Computed values

vacancy-ordered double perovskite Rb₂SeBr₆ by TASK → harmonic mean of the directional hole effective masses 2.206 m₀
ZnBiAsO₅ in #2 by DFT-r2SCAN (remark: doubtful) → harmonic mean of the directional hole effective masses 2.352 m₀
hemusite (Cu₆SnMoS₈), +1.8% shear strain between [110] and [001] by DFT (LDA) → harmonic mean of the directional hole effective masses 0.491 m₀
SiO2 in P6222, +1.6% uniaxial strain along [0001] by optB88-vdW (remark: doubtful) → harmonic mean of the directional hole effective masses 2.224 m₀
C₂₂H₁₂S₄ in #2, at 3 GPa by r2SCAN+D3(BJ) (remark: doubtful: the cell isn't fully relaxed) → harmonic mean of the directional hole effective masses 3.512 m₀
C₁₀H₅ClS₃ in #2 by rVV10 → harmonic mean of the directional hole effective masses 3.383 m₀
ZrMo₂O₈ in #164, at 4.5 GPa by r2SCAN+rVV10 → harmonic mean of the directional hole effective masses 2.304 m₀
BaSr₂Bi₂O₆ in #139 by SCAN+rVV10 → harmonic mean of the directional hole effective masses 0.251 m₀
Cd₃Hg₂S₅ in #44, +1.5% biaxial strain in the (001) plane by DFT-r2SCAN → harmonic mean of the directional hole effective masses 0.249 m₀, strain energy per atom 1.410 meV/atom, mean in-plane stress (negative in compression) 0.621 GPa
WMo₃Se₈ in #187, -2% biaxial strain in the (0001) plane by GFN1-xTB (tight binding) (remark: doubtful: it relaxed to a cell whose proportions differ from the given one's by over 8%) → harmonic mean of the directional hole effective masses 1.099 m₀, strain energy per atom 8.418 meV/atom, mean in-plane stress (negative in compression) -3.508 GPa
TiGeO₄ in #115 by DFT-r2SCAN (remark: doubtful) → harmonic mean of the directional hole effective masses 1.168 m₀
Nb₂O₅ in #51, -1% biaxial strain in the (001) plane by DFT-PBEsol → harmonic mean of the directional hole effective masses 1.707 m₀, strain energy per atom 3.748 meV/atom, mean in-plane stress (negative in compression) -4.543 GPa